crystal; space group; system; functional; remark; result
RhAl; Pm-3m; Ir migration by the vacancy mechanism, on Rh's site, paired with a vacancy of Rh; r2SCAN; not checked against measurements; binding energy of the solute–vacancy pair (positive values mean binding) 0.09 eV
zinc blende ZnS; #216; Na in an interstitial position (Na_i); r2SCAN; -; Bader charge of the Na atom in charge state +1 0.81 e
Si2H6* + Br* → SiH3SiH2* + HBr* at the Si-terminated (10-12) facet of TaSi2 with 7.9 Br per nm² already preadsorbed; -; simulation cell of 1.53 nm² in the surface plane; harmonic transition-state theory on rev-vdW-DF2; "this method missed its lab check on clean surfaces' barriers; the surface itself rearranges; it may split as it lands; the layer rearranges into a higher form than its reference, and a lower one may exist; an adsorbed state may be short-lived; the layer has a lower arrangement that the search missed; the barrier may be too high, as the path starts above the reactants' lowest state; may include a further rebuilding of the surface"; "log10 of the site-normalized forward rate constant in s⁻¹ at unit coverages, 200 °C -5.9; log10 of the site-normalized forward rate constant in s⁻¹ at unit coverages, 300 °C -3.0; log10 of the site-normalized forward rate constant in s⁻¹ at unit coverages, 400 °C -1.0"
monoclinic ZrO2; -; Se incorporated on the O sublattice (SeO), O site, CN = 4 (Zr), d_avg = 2.21 Å, M = 0 μB (q = +4), 1 μB (q = +3), metastable at q = +3; r2SCAN; "it has rearranged away from the named sites; one charge is never the lowest (negative U)"; "total mass-weighted distortion ΔQ (+4/+3) 4.01 amu^½ Å; largest atomic displacement between the +4 and +3 charge states 0.35 Å"
clean InP(110) slab; -; "surface P atom (bonded to 3 In, and to Zn of the adsorbate; 0.3 Å below the adsorbate-free surface's top heavy atom) beside the adsorbed product of the step ZnEt2 → ZnEt* + Et*, adsorbed at a surface density of 0.68 × 10¹⁴ per cm²"; r²SCAN ΔSCF on r²SCAN+rVV10 geometries; "its lab check passed, but had no case like this; the product may have lower forms"; "P 2p3/2 binding energy (referenced to the vacuum level of the adsorbate-free surface, calibrated to one measured line) 133.49 eV; P 2p3/2 chemical shift referenced to the substrate's own P 2p3/2 line 0.17 eV; P 2p3/2 CLS in the initial-state approximation, relative to the substrate peak -0.06 eV; final-state term of ΔEB(P 2p3/2) relative to the substrate peak 0.23 eV"
hexagonal BN; -; N–H defect pair (N_B–H_i), at the measured lattice, charge -2, spin 1/2, about C1 symmetry, nucleus: H with 1 N at 1.05 Å, part of the defect, 2.74 Å from the atom with the most spin; DD-PBE0 on HSE06 geometries; -; "isotropic component of the ¹H hyperfine tensor -2.03 MHz; ¹H dipolar hyperfine coupling T (A∥ = a_iso + 2T) 7.68 MHz; site spin magnetisation (Voronoi-cell integration) 0.019 electrons"
RhCl* on Si-terminated RhSi(011) (MnP prototype, b < a < c) at a preadsorbed Cl coverage of 3.8 nm⁻²; -; simulation cell of 1.58 nm² in the surface plane; rev-vdW-DF2; "this method missed its lab check on clean surfaces; an adsorbed state may be short-lived"; change in adsorption energy relative to the clean surface (positive = weaker binding) -0.02 eV
gas-phase oxidative addition NbHCp2 + SiH2Cl2 → NbH(SiH2Cl)Cp2Cl; -; -; ωB97X-D3(BJ); an atom bridges the metal and another atom in the product; "Si···Cl distance for the cleaved bond in the product 2.55 Å; Mayer bond index for the cleaved Si-Cl bond in the product 0.31; length of the newly formed Nb–Si bond in the product 2.57 Å; MBO of the newly formed Nb–Si bond in the product 0.79; length of the newly formed Nb–Cl bond in the product 2.53 Å; MBO of the newly formed Nb–Cl bond in the product 0.76"
wurtzite AlN; #186; Ga–Li defect pair (GaAl–LiAl), charge +1, spin 3/2, about Cs symmetry, nucleus: N with 3 Al at 1.87 Å and 1 Li at 2.01 Å, 3.28 Å from the atom with the most spin; r²SCAN on HSE06 geometries; -; "¹⁴N nuclear quadrupole coupling constant 1.61 MHz; site spin magnetisation (Voronoi-cell integration) 0.294 electrons"
(101) surface of α-cristobalite SiO2 with a single-silanol density of 4.9 nm⁻²; -; "surface O atom (bonded to Si, and to Zr of the adsorbate; 0.4 Å below the adsorbate-free surface's top heavy atom) beside the adsorbed product of the step O-Zr(NEtMe)3* + O3 → O-Zr(NEtMe)2(NMeCHMe-OOOH)* (earlier: Zr(NEtMe)4 binds at O-H and loses NEtMe as HNEtMe), adsorbed at a surface density of 0.61 × 10¹⁴ per cm²"; PBEsol ΔSCF on r²SCAN+rVV10 geometries; "its lab check passed, but had no case like this; the product may have lower forms"; "O 1s binding energy (referenced to the vacuum level of the adsorbate-free surface, calibrated to one measured line) 536.15 eV; O 1s chemical shift referenced to the substrate's own O 1s line -1.79 eV"
zincite (ZnO); -; Pt incorporated on the Zn sublattice (PtZn), 1E20 defects/cm3, defect charge -1 e, 1 unpaired e⁻, Pt relaxed away from the ideal site, free-carrier scattering not included; HSE06 (partly with r²SCAN force constants) + T-matrix and Boltzmann transport; "the same calculation in r2SCAN missed its lab check on dopants that give free carriers; the defect's scattering is probably a little low; leaves out scattering by the defect's spin or reorientation"; "mean phonon-defect scattering rate τ⁻¹ at a frequency of 1.5 THz 62 ns⁻¹; mean phonon-defect scattering rate τ⁻¹ at a frequency of 2 THz 110 ns⁻¹; mean phonon-defect scattering rate τ⁻¹ at a frequency of 3 THz 81 ns⁻¹; mean phonon-defect scattering rate τ⁻¹ at a frequency of 4 THz 77 ns⁻¹"
the aqueous cleavage of the Si-O bond of Si(OSiH3)2(OH)-OH (a cluster model of SiO2) by water (helped by H3PO4); -; 3 further explicit waters, etchant at 1 mol/L, associative path; ωB97M-V/SMD//B3LYP-D4; this method missed its lab check; "Gibbs energy of activation at 25 °C taken as the largest increase from the reactants or any preceding minimum 80.6 kJ mol⁻¹; log10 of the per-bond transition state theory rate in s⁻¹ at 25 °C in 1 M etchant -1.3; Eyring log(k2/M⁻¹ s⁻¹) per bond at 25 °C and infinite dilution -1.3"